DFT results

[PBE+D3(BJ)] LiTi3Se6 (P-3m1): cell parameter a = 3.514 Å, unit cell dimension c = 18.11 Å, ρ_calc = 5.355 g/cm^3, average nearest-neighbor distance = 2.554 Å
[PBE] Hf2ZrMoO8 (Amm2): ρ_calc = 8.457 g/cm^3, average nearest-neighbor distance = 2.087 Å, cell parameter a = 3.576 Å, cell length b = 7.177 Å, unit cell dimension c = 10.28 Å, avg. NN distance at the Mo site (4 neighbors) = 2.074 Å
[PET-OMat-S (machine-learned potential)] Mn3CoPdNi (P4mm) (remark: without LO-TO splitting): highest phonon wavenumber at q = 0 (without LO–TO splitting) = 269 cm^-1
[r2SCAN+D3(BJ)] As2S3 (arsenic trisulfide) (C2/m): calculated E_g (direct) = 1.158 eV [experiment: As2S3 (phase not stated): smallest direct gap = 2.8 eV (single crystal, absorption)]
[PBEsol] MgZnO2 (Pm), +0.75% shear strain between [001] and [010]: static relative permittivity = 7.6
[PBE] GeSiO4 (C2): min. Ge–1NN distance = 1.742 Å, longest Ge–neighbour distance in the first coordination sphere = 1.759 Å
[AM05] hcp Sn (P63/mmc) (remark: doubtful: it includes the strain energy of another functional's geometry): E − E(diamond structure) = 8.59 meV atom⁻¹
[LDA] ordered Zr0.25Hf0.75Si (Cmc2_1), Cmc21 order with 40% unlike pairs: DOS near E_F (about ±0.4 eV) = 0.285 states/eV per atom
[PBE0] Sr3HfTiO7 (I4mm), +2.4% biaxial strain in the (001) plane, other dimensions held: calculated electronic band gap = 3.97 eV
[MACE-MPA-0 (machine-learned potential)] ordered Hf0.5Ti0.5SnO4 (P3m1), +1.5% uniaxial strain along [0001]: atomic volume = 28.9 Å³/atom
[PBEsol] ordered Sn0.25Si0.25Ge0.5 (P-4m2), +3.6% uniaxial strain along [001]: atomic volume = 26.2 Å³/atom
[HSE06] AlTaO4 (aluminum tantalate) (P-4m2): calculated electronic band gap = 4.67 eV
[PBE+U] GeHfO4 (Cmmm): calculated E_g (direct) = 1.545 eV
[PBEsol] KMnAs (P4/nmm): S-wave velocity of the polycrystalline material = 2.161 km s⁻¹, elastic Debye temperature θ_D = 248.2 K
[PBEsol] Pb2TiCrO6 (P4/mmm): magnetization M = 0.20 Bohr magnetons per atom
[PBEsol] LaNi2B2C (lanthanum nickel borocarbide) (I4/mmm): atomic volume = 11.4 Å³/atom
[SevenNet-0+D3(BJ) (machine-learned potential)] LiSbO2 (P3m1): ΔE_f = -1.47 eV/atom
[MACE-MPA-0 (machine-learned potential)] Ru2Co2PtSi10 (R3m) (remark: without LO-TO splitting): highest phonon wavenumber at q = 0 (without LO–TO splitting) = 366 cm^-1
[PBEsol] ordered Sc0.4In0.4Ga0.2N (R3m): atomic volume = 11.4 Å³/atom
[WC] ordered Ta0.5Nb0.5B (R-3m), on the lattice of TaNbC2: DOS near E_F (about ±0.2 eV) = 0.188 states/eV per atom, Fermi velocity averaged over the Fermi surface = 6.472 10⁵ m/s
[r2SCAN] KCu4In6 (P-6m2) (remark: doubtful): DOS near E_F (about ±0.4 eV) = 0.319 states/eV per atom
[r2SCAN] high quartz (silica), -1.6% biaxial strain in the (0001) plane: cell parameter a = 4.978 Å, unit cell dimension c = 5.645 Å, ρ_calc = 2.470 g/cm^3, average nearest-neighbor distance = 1.604 Å, min. O–1NN distance = 1.604 Å, longest O–neighbour distance in the first coordination sphere = 1.604 Å [experiment: unstrained SiO2 (high-quartz, P6222): a = 5.038, c = 5.46 Å; unstrained SiO2 (β-quartz, P6222): density = 2.533 g/cm³]
[PBE] hcp Mg (P63/mmc), at 1.5 GPa: ρλ figure of merit for c-axis transport = 8.896 10⁻¹⁶ Ω m²
[PBEsol] Ba2TiPbO6 (Amm2), -1.5% uniaxial strain along [100] (remark: doubtful): hole effective mass (harmonic mean over directions) = 1.288 m₀
[PW91] GeSb2SeTe3, sheet, +1.2% biaxial strain in its plane (remark: doubtful): ionization potential = 5.08 eV
[r2SCAN] ZrSiC2 (R3m), +1.5% uniaxial strain along [0001]: mean ε_trans = -0.364 %
[SevenNet-l3i5 (machine-learned potential)] Fe2RuPb (Fm-3m): lowest q = 0 optical phonon frequency ν_opt (minus sign if imaginary) = 27.39 cm^-1
[rVV10] Fe2PdMn (P3m1) (remark: not the ground state; doubtful: the cell isn't fully relaxed): DOS near E_F (about ±0.2 eV) = 1.348 states/eV per atom, Fermi velocity averaged over the Fermi surface = 2.331 10⁵ m/s, spin polarisation in the vicinity of the Fermi level = -19.62 %, maximum spin magnetic moment on a single atom = 2.386 Bohr magnetons
[GLLB-SC] K2PtC2 (P-3m1), +1% biaxial strain in the (0001) plane (remark: doubtful: the differences between the cells may be largely numerical noise or rounding): hole effective mass (harmonic mean over directions) = 0.576 m₀
[SevenNet-l3i5 (machine-learned potential)] Ru5Ni3Ge4 (Pmm2): lowest q = 0 optical phonon frequency ν_opt (minus sign if imaginary) = -25.21 cm^-1
[MEAM (force field)] cubic niobium carbide, -4.5% biaxial strain in the (111) plane (remark: without LO-TO splitting): highest phonon wavenumber at q = 0 (without LO–TO splitting) = 548 cm^-1 [experiment: unstrained NbC (Fm-3m): zone-centre TO phonon = 17 THz (zone-centre optical mode, TO and LO not distinguished)]
[LDA] In3Al3PAs5 (P3m1): ΔE_f = -0.32 eV/atom